Compound & Symmetry & System & Theory & Remark & A$_{iso}$(¹³C) [MHz] & ¹³C anisotropic hyperfine parameter b (A∥ = a + 2b) [MHz] & Voronoi atomic spin population ρ [electrons] \\
\hline
4H-SiC & No. 186 & platinum replacing silicon, 4H polytype, charge -2, spin 1, on the hexagonal site of Si, about C3v symmetry, nucleus: C with 3 Si at 1.80 to 1.81 Å and 1 Pt at 2.13 Å, 2.13 Å from the atom with the most spin & DD-PBE0 on HSE06 geometries & the ground state is unsure & -4.52 & -0.49 & 0.045 \\
cubic C & No. 227 & complex formed by substitutional magnesium and substitutional silicon, charge -1, spin 1/2, about Cs symmetry, nucleus: C with 4 C at 1.55 to 1.58 Å, 2.56 Å from the atom with the most spin, mean of 2 alike & PBEsol on HSE06 geometries & - & 17.2 & 1.37 & 0.012 \\